Calculated properties

With r2SCAN+rVV10, we obtain for an isolated slab with 8 metal-atom layers built from bulk P42/nmc HfO2 in the (100) orientation (3.6 × 3.6 × 5.2 Å cell setting, +1.5% equibiaxial strain, adsorbate-free) (remark: not checked against measurements) an E_bulk(parent crystal, same strain) − E_bulk(monoclinic P21/c, unstrained) of 141.7 meV per cation.

With LDA on r2SCAN+rVV10 geometries, we obtain for an isolated slab with 6 metal-atom layers built from bulk P42/nmc Hf0.5Zr0.5O2 in the (110) orientation (indexing basis (a, b, c) = (3.6, 3.6, 5.2) Å, interleaved Hf and Zr planes, ε∥ = -3% (biaxial), both faces bare) (remark: not checked against measurements) an E_bulk(parent crystal, same strain) − E_bulk(monoclinic P21/c, unstrained) of 109.5 meV per cation.

Calculations on a free-standing (100) film of 6 cation layers cut from non-polar orthorhombic (Pbcn) ZrO2 (indexed on a 5.0 × 5.6 × 5.2 Å cell, at +3% biaxial strain, bare) with PBEsol on r2SCAN+rVV10 geometries (remark: not checked against measurements) yield an E_bulk(parent crystal, same strain) − E_bulk(monoclinic P21/c, unstrained) of 175.7 meV per cation.